DFT results

TiSi<sub>2</sub>O<sub>6</sub> in the amorphous state, one NO molecule, site of lowest insertion energy in one supercell, nearest atom of the unperturbed glass 2.58 Å from its center, tightest contact N–Ti 2.45 Å
functional: r2SCAN on r2SCAN+rVV10 geometries
remark: not checked against measurements; a learned potential made the glass; the search can miss sites where the gas takes an electron or reacts
dissolution energy (referenced to the free gas, negative if favorable): -0.22 eV

TiAlN2 in I41/amd, Be on Al's site, an ordered alloy
functional: optB86b-vdW on r2SCAN geometries
remark: not checked against measurements
solution energy of Be relative to bulk Be and bulk Al: 0.89 eV

interstitial Zn in amorphous MgSiO<sub>3</sub>, q = +2 e, Fermi level in mid-gap, arithmetic mean over the global-minimum sites of the cells
functional: PBEsol on r2SCAN geometries
remark: not checked against measurements; a learned potential made the glass
dissolution energy relative to bulk Zn: -0.24 eV
solution energy relative to an isolated Zn atom: -1.82 eV

cubic OsAl in Pm-3m, Al-site Cd, chemical potentials bounded by the elemental phases or spontaneous vacancy formation, competing compounds not considered
functional: PBEsol on r2SCAN geometries
remark: not checked against measurements
defect formation energy of dissolved Cd, Os-rich chemical potentials, bulk Cd reference: 2.52 eV
defect formation energy of dissolved Cd, Al-rich chemical potentials, bulk Cd reference: 3.22 eV

Ta<sub>3</sub>N<sub>5</sub> in the amorphous state, one Ar atom, site of lowest insertion energy in one supercell, nearest atom of the unperturbed glass 2.13 Å from its center, tightest contact Ar–N 2.63 Å
functional: PBE0-D3(BJ) on r2SCAN+rVV10 geometries
remark: not checked against measurements; a learned potential made the glass
dissolution energy (referenced to the free gas, negative if favorable): 1.30 eV

hexagonal Pd<sub>2</sub>Si in P-62m, C interstitial defect, ground-state configuration, C adjacent to 2 Si and 3 Pd, for CH<sub>4</sub> reacting to give dissolved C and free H<sub>2</sub>
functional: r²SCAN
remark: not checked against measurements
solution energy without ZPE correction: 3.85 eV
solution energy E<sub>sol</sub> including zero-point energy: 3.27 eV

MoN in Pnma, B trapped at a vacancy of Mo, B next to 3 N, including the vacancy's formation, B taken from B2H6 with release of H2, removed Mo referred to the pure element
functional: r²SCAN
remark: not checked against measurements; the defect's cell may have distorted, which slightly raises its energy
solution energy without ZPE correction: 1.84 eV
solution energy E<sub>sol</sub> including zero-point energy: 1.55 eV

cubic Mo<sub>3</sub>Si in Pm-3n, Mo-site Fe
functional: optB86b-vdW on r2SCAN geometries
remark: not checked against measurements
solution energy of Fe relative to bulk Fe and bulk Mo: 0.86 eV

tetragonal Ta<sub>4</sub>N<sub>5</sub> in I4/m, N-site Ni, energetically preferred site among the inequivalent ones
functional: RPBE on r2SCAN geometries
remark: not checked against measurements
solution energy of Ni relative to bulk Ni and N<sub>2</sub>: 2.60 eV

hexagonal VN in P-6m2, vanadium-site In
functional: optB86b-vdW on r2SCAN geometries
remark: not checked against measurements; a structure wasn't relaxed in its final electronic state
solution energy of In relative to bulk In and bulk V: 6.81 eV

GeO<sub>2</sub> in the amorphous state, one triplet O2 molecule, min.-energy site, 1 cell, d(center–nearest atom) = 3.07 Å in pristine glass, min. contact d(O···O) = 2.93 Å
functional: rev-vdW-DF2 on r2SCAN+rVV10 geometries
remark: not checked against measurements; a learned potential made the glass; the search can miss sites where the gas takes an electron or reacts
dissolution energy (referenced to the free gas, negative if favorable): -0.22 eV

hexagonal TaN in P-62m, V_N–C complex, relative to the defect-free crystal, C adjacent to 5 Ta, CH<sub>4</sub> as C source and H<sub>2</sub> as by-product, pure N as reservoir for the removed N
functional: r2SCAN+rVV10 on rescaled r2SCAN geometries
remark: not checked against measurements
solution energy without ZPE correction: 2.63 eV
energy of dissolution (r2SCAN ZPVE included): 2.09 eV